Computed values

The band of the Mo-O stretch of OH bonded to Mo (mixed with the motion of the slab's own bonds; one mode per cell) at the reacting site after the step O-MoCl4* + H2O → O-MoCl3(OH)* + HCl (earlier: MoCl5 binds at O-H and loses Cl as HCl) on hydroxylated α-cristobalite SiO2(101) (single silanols, 4.9 OH/nm²) (1.6 nm² surface cell) was studied in r2SCAN+rVV10 (remark: the product may have lower forms; less sure, as it couples to atoms that were held), where its portion of the band attributable to the stated motion equals 56 %.

Within r2SCAN+rVV10, the band of the torsion of CH3 bonded to N (mixed with the torsion of CH3 bonded to C; 2 modes per cell) at the reacting site after the step N-H* + Hf(NEtMe)4 → N-Hf(NEtMe)3* + HNEtMe on β-Si3N4(0001) (NH2: 6.0 nm⁻², NH: 6.0 nm⁻²) (1.5 nm² surface cell) (remark: the product may have lower forms; less sure, as it couples to atoms that were held) is found to have a portion of the band attributable to the stated motion of 36 %.

Within r2SCAN+rVV10, the band of the skeletal bend at Hf bonded to F and six O (mixed with the Hf-O stretch of OH bonded to two Hf; skeletal bend at OH bonded to two Hf; the 4th highest in wavenumber of 4 such; one mode per cell) at the reacting site after the step O-H* + WF6 → O-WF5* + HF on hydroxylated monoclinic HfO2(-111), with 2.3 terminal OH and 2.3 bridging OH per nm² (1.3 nm² cell) (remark: the product may have lower forms; less sure, as it couples to atoms that were held) is found to have a portion of the band attributable to the stated motion of 31 %.

Within r2SCAN+rVV10, the band of the wag of H bonded to B and Ge (mixed with the rock of BH2 bonded to two Ge; twist of BH2 bonded to two Ge; one mode per cell) at the reacting site after the step B2H6(g) → BH3* + BH3(g) (at the two atoms of one dimer (bare Ge and bare Ge)) on otherwise H-covered Si(001)-2×1, with its top layer of Ge (2.4 nm² surface cell) (remark: the product may have lower forms) is found to have a portion of the band attributable to the stated motion of 55 %.

Within r2SCAN+rVV10, the band of the skeletal bend at C bonded to three C (2 modes per cell) at the reacting site after the step O-H* + Hf(MeCp)2Me(OMe) → O-Hf(MeCp)2(OMe)* + CH4 on hydroxylated α-Al2O3(0001) surface with 15.3 bridging OH groups per nm² (1.4 nm² surface cell) (remark: the product may have lower forms) is found to have a portion of the band attributable to the stated motion of 29 %.

Within r2SCAN+rVV10, the band of the torsion of OH bonded to Ge (one mode per cell) at the reacting site after the step O-H* + HfCl4 → O-HfCl3* + HCl on Ge(100)-(2×1) with coadsorbed OH and H (one pair per dimer, all OH along one edge of the dimer row) (1.3 nm² surface cell) (remark: the product may have lower forms) is found to have a portion of the band attributable to the stated motion of 73 %.

The band of the rock of CH3 bonded to N (mixed with the skeletal bend at N bonded to two C and two Ru; Hf-N stretch of N bonded to two C and Hf; the 4th highest in wavenumber of 4 such; 2 modes per cell) at the reacting site after the step Hf(NMe2)4 → Hf(NMe2)3* + NMe2* on Ru(0001) with no preadsorbed species (1.0 nm² surface cell) was studied in r2SCAN+rVV10 (remark: the product may have lower forms), where its portion of the band attributable to the stated motion equals 29 %.

The band of the skeletal bend at CH bonded to two C (mixed with the skeletal bend at CH bonded to two C and Cu; the 4th highest in wavenumber of 5 such; one mode per cell) at the reacting site after the step aniline → NHPh* + H* (aniline dissociates at a bond to H) on Cu(111) with no preadsorbed species (0.9 nm² surface cell) was studied in r2SCAN+rVV10 (remark: the product may have lower forms), where its portion of the band attributable to the stated motion equals 41 %.

The band of the twist of NH2 bonded to Al and N (mixed with the rock of NH2 bonded to Al and N; one mode per cell) at the reacting site after the step N2H4(g) → N2H3* + H* (at two bonded surface atoms (bare Al and bare N)) on clean AlN(10-10) (1.2 nm² cell) was studied in r2SCAN+rVV10 (remark: the product may have lower forms), where its portion of the band attributable to the stated motion equals 71 %.